Calculated properties

InSbSeTe$_{2}$ (C2/m, #12), lattice parameters set to BiSbSeTe$_{2}$ values by r²SCAN+D3(BJ) → mean nearest-neighbour distance 2.844 Å, average distance from the In site to its 6 nearest neighbors 2.912 Å
Cd$_{2}$MgS$_{3}$ (P3m1, #156), +3.6% biaxial strain parallel to (0001), zero out-of-plane strain by DFT (PBEsol) → mean nearest-neighbour distance 2.535 Å, shortest Cd nearest-neighbour distance 2.566 Å, largest Cd–ligand distance in the first coordination shell 2.580 Å
AuCuTlRbI$_{4}$ (C2, #5), uniaxial [100] strain of +1%, laterally clamped by hybrid DFT (HSE06) → mean nearest-neighbour distance 2.791 Å, shortest Cu nearest-neighbour distance 2.460 Å, largest Cu–ligand distance in the first coordination shell 2.827 Å
AlTiAu$_{2}$ (Fm$\bar{3}$m, #225), lattice parameters set to Zr$_{2}$TiAl values by DFT (PBEsol) → mean nearest-neighbour distance 2.922 Å, average distance from the Au site to its 8 nearest neighbors 2.922 Å
Ni$_{2}$W (Immm, #71), lattice parameters set to WPt$_{2}$ values by DFT (PBEsol) → mean nearest-neighbour distance 2.722 Å, average distance from the Ni site to its 12 nearest neighbors 2.769 Å
AgRu$_{3}$Ti$_{4}$ (Pmmm, #47), lattice parameters set to Ti$_{4}$Ru$_{3}$Cu values by DFT (r2SCAN) → mean nearest-neighbour distance 2.623 Å, average distance from the Ag site to its 8 nearest neighbors 2.690 Å
Cu$_{2}$SrSiSe$_{2}$Te$_{2}$ (C2, #5), lattice parameters set to BaCu$_{2}$SiSe$_{2}$Te$_{2}$ values by hybrid DFT (HSE06) → mean nearest-neighbour distance 2.528 Å, average distance from the Sr site to its 12 nearest neighbors 3.624 Å
In3GaAl2As6 (P-4m2), on the lattice of In3GaAl2Sb6 by DFT (r2SCAN) → mean nearest-neighbour distance 2.720 Å, average distance from the As site to its 4 nearest neighbors 2.754 Å
AgZn$_{3}$ (P$\bar{6}$m2, #187), lattice parameters set to Au$_{3}$Ag values by DFT (r2SCAN) → mean nearest-neighbour distance 2.884 Å, average distance from the Zn site to its 12 nearest neighbors 2.915 Å
AgAuF$_{6}$ (P312, #149) by DFT (r2SCAN) (remark: doubtful) → mean nearest-neighbour distance 1.989 Å
Bi$_{2}$CdSr$_{2}$ (Cmc2$_{1}$, #36), lattice parameters set to Sr$_{2}$MgBi$_{2}$ values by DFT (r2SCAN) → mean nearest-neighbour distance 3.139 Å, average distance from the Cd site to its 4 nearest neighbors 3.021 Å
HfAg$_{2}$LiNaS$_{4}$ (P$\bar{4}$2m, #111), +2% biaxial strain parallel to (001), zero out-of-plane strain by DFT (r2SCAN) → mean nearest-neighbour distance 2.519 Å, shortest Hf nearest-neighbour distance 2.397 Å, largest Hf–ligand distance in the first coordination shell 2.397 Å
CaCs$_{2}$S$_{2}$ (Ibam, #72), lattice parameters set to Cs$_{2}$CaSe$_{2}$ values by DFT (r2SCAN) → mean nearest-neighbour distance 3.118 Å, average distance from the S site to its 2 nearest neighbors 2.758 Å
PdAgH$_{3}$ (P6$_{3}$/mmc, #194), lattice parameters set to KPdH$_{3}$ values by DFT (PBEsol) → mean nearest-neighbour distance 2.000 Å, average distance from the Ag site to its 6 nearest neighbors 2.854 Å
Cu$_{5}$Ca (F$\bar{4}$3m, #216), lattice parameters set to LaCu$_{5}$ values by DFT (r2SCAN) → mean nearest-neighbour distance 2.653 Å, average distance from the Ca site to its 16 nearest neighbors 2.996 Å
TiBa$_{2}$S$_{2}$Se$_{2}$ (I4/mmm, #139), lattice parameters set to Ba$_{2}$HfS$_{2}$Se$_{2}$ values by DFT (r2SCAN) → mean nearest-neighbour distance 2.763 Å, average distance from the Ti site to its 6 nearest neighbors 2.523 Å
InRh2Si (P4/mmm), on the lattice of MgRh2Si by DFT (r2SCAN) → mean nearest-neighbour distance 2.544 Å, average distance from the In site to its 14 nearest neighbors 2.872 Å
PdZr$_{8}$ (I4/mmm, #139), lattice parameters set to Ta$_{8}$Pd values by DFT (PBEsol) → mean nearest-neighbour distance 2.800 Å, mean first-shell distance at the Zr site 2.948 Å
CdBa$_{3}$O$_{4}$ (Cmmm, #65), lattice parameters set to Ba$_{3}$SrO$_{4}$ values by DFT (r2SCAN) → mean nearest-neighbour distance 2.664 Å, average distance from the Cd site to its 6 nearest neighbors 2.659 Å
Co2SnGe2 (P-3m1), on the lattice of Co2GaGe2 by DFT (r2SCAN) → mean nearest-neighbour distance 2.316 Å, average distance from the Sn site to its 6 nearest neighbors 2.465 Å
Al$_{2}$GaInN$_{4}$ (R$\bar{3}$m, #166), +2% biaxial strain parallel to (0001), zero out-of-plane strain by DFT (r2SCAN) → mean nearest-neighbour distance 2.124 Å, shortest N nearest-neighbour distance 2.085 Å, largest N–ligand distance in the first coordination shell 2.290 Å
Be$_{6}$S$_{5}$O (P31m, #157), +1.6% biaxial strain parallel to (0001), zero out-of-plane strain by DFT (r2SCAN) → mean nearest-neighbour distance 1.938 Å, shortest Be nearest-neighbour distance 1.725 Å, largest Be–ligand distance in the first coordination shell 2.086 Å
Hg$_{4}$Se$_{3}$Te (Cm, #8), lattice parameters set to Cd$_{4}$Se$_{3}$Te values by DFT (PBEsol) → mean nearest-neighbour distance 2.648 Å, average distance from the Hg site to its 4 nearest neighbors 2.683 Å
Zn$_{2}$Mg$_{2}$BeTe$_{5}$ (R3m, #160), uniaxial [1$\bar{1}$00] strain of +2.4%, laterally clamped by DFT (PBEsol) → mean nearest-neighbour distance 2.624 Å, shortest Te nearest-neighbour distance 2.430 Å, largest Te–ligand distance in the first coordination shell 2.800 Å
MgRb$_{2}$H$_{4}$ (I4/mmm, #139), lattice parameters set to Cs$_{2}$MgH$_{4}$ values by DFT (r2SCAN) → mean nearest-neighbour distance 2.314 Å, average distance from the Rb site to its 9 nearest neighbors 3.042 Å
In3GaAlP5 (R3m), on the lattice of In3GaAlAs5 by DFT (r2SCAN) → mean nearest-neighbour distance 2.520 Å, average distance from the P site to its 4 nearest neighbors 2.572 Å
CoRu$_{2}$Mo (P4/mmm, #123), lattice parameters set to TaRu$_{2}$Co values by DFT (r2SCAN) → mean nearest-neighbour distance 2.680 Å, average distance from the Mo site to its 12 nearest neighbors 2.681 Å
Al2BP3 (I-4m2), +4.5% shear strain between [110] and [001] by DFT (r2SCAN) → mean nearest-neighbour distance 2.191 Å, shortest B nearest-neighbour distance 2.080 Å, largest B–ligand distance in the first coordination shell 2.126 Å
Mg$_{2}$STe (P3m1, #156), uniaxial [0001] strain of -3%, laterally clamped by hybrid DFT (HSE06) → mean nearest-neighbour distance 2.532 Å, shortest Mg nearest-neighbour distance 2.400 Å, largest Mg–ligand distance in the first coordination shell 2.769 Å
BiInCu (P6$_{3}$mc, #186), lattice parameters set to AuInBi values by DFT (r2SCAN) → mean nearest-neighbour distance 2.803 Å, average distance from the Cu site to its 7 nearest neighbors 2.890 Å
ZrCu$_{4}$Te$_{4}$ (I$\bar{4}$2m, #121), lattice parameters set to Cu$_{4}$TiTe$_{4}$ values by DFT (r2SCAN) → mean nearest-neighbour distance 2.598 Å, average distance from the Zr site to its 10 nearest neighbors 2.847 Å
Al$_{2}$Ru (Fddd, #70), -3% biaxial strain parallel to (001), zero out-of-plane strain by DFT (r2SCAN) → mean nearest-neighbour distance 2.552 Å, shortest Ru nearest-neighbour distance 2.552 Å, largest Ru–ligand distance in the first coordination shell 2.633 Å